Simulation summary

## monoclinic ZrO₂ in P2₁/c, Ga-on-Zr substitution neighboring a Ga-on-Zr substitution, charge -1, spin 1/2, about C1 symmetry, nucleus: Zr with 7 O at 2.03 to 2.29 Å, 2.2 Å from the atom with the most spin
HSE06 results
remark: this charge is never the stable one
e²qQ/h (⁹¹Zr): 31.9 MHz
η: 0.39
spin-up minus spin-down electron count in the atom's Voronoi cell: -0.007 electrons
s-orbital spin population in the atom's PAW sphere: -0.001 electrons
integrated d spin density inside the atomic PAW sphere: -0.007 electrons